Computed values

formula & symmetry & method & computed band gap [eV] \\
\hline
CsNbS3 & Pm-3m & HSEsol & 0.00 \\
BaCd2S3 & Cmmm & PBE+D3 & 0.00 \\